Calculated properties

With r²SCAN+rVV10 on rescaled rev-vdW-DF2 geometries, we obtain for a single Mg dopant replacing a host atom 2.3 Å under the Pd(111) surface (remark: the same calculation in rev-vdW-DF2 missed its lab check on pure metals) a substitution energy E_sub (Mg on the Pd site, elemental solid reference states) of -2.35 eV and an energy change on moving the impurity to this site from an equivalent site 4.5 Å below the surface of -0.19 eV.

With BEEF-vdW on rescaled rev-vdW-DF2 geometries, we obtain for a single Ni dopant replacing a host atom 4.4 Å under the W(110) surface (remark: the same calculation in rev-vdW-DF2 missed its lab check on pure metals) an energy of substituting an atom from ferromagnetic solid nickel for tungsten, with the removed atom going to solid tungsten of 1.09 eV.

With r²SCAN+rVV10 on rescaled rev-vdW-DF2 geometries, we obtain for N in place of one Ta atom 1.2 Å below the Si-terminated TaSi2(10-12) surface (N relaxes off the site) (remark: the same calculation in rev-vdW-DF2 missed its lab check on pure metals) a ΔE for host + NH3(g) → host with N in place of one Ta + 3/2 H2(g) + Ta(s) of 3.57 eV and an energy change on moving the impurity to this site from an equivalent site 4.2 Å below the surface of -1.71 eV.

With rev-vdW-DF2, we obtain for Pt in place of one Nb atom 4.1 Å below the Si-terminated NbSi2(10-12) surface (remark: this method missed its lab check on pure metals) a substitution energy E_sub (Pt on the Nb site, elemental solid reference states) of 1.48 eV.